Crystal; Space group; System; Method; Remark; Result
Si-I; -; point defect Mo_i, lowest-energy structure on the migration pathway; HSE06; the same calculation in r2SCAN missed its lab check; relaxation volume (charge 0) 2.8 Å³
4H-SiC; P63mc; interstitial He, in the lowest form on its migration path; r²SCAN; "a rival form or path lies close; not checked against measurements"; relaxation volume (charge 0) 3.5 Å³
monoclinic HfO2; P2_1/c; Mg_Hf-N_O associate, lowest-energy configuration for each charge state; DD-r2SCAN; not checked against measurements; "relaxation volume (charge +1, Fermi level at the valence band top) 2.6 Å³; relaxation volume (charge +1, Fermi level at the conduction band bottom) 3.9 Å³; slope of the formation energy with tensile biaxial strain in the (001) plane (charge +1, Fermi level at the valence band top) -128 meV/%; slope of the formation energy with tensile strain under uniaxial stress along [100] (charge +1, Fermi level at the valence band top) -79 meV/%"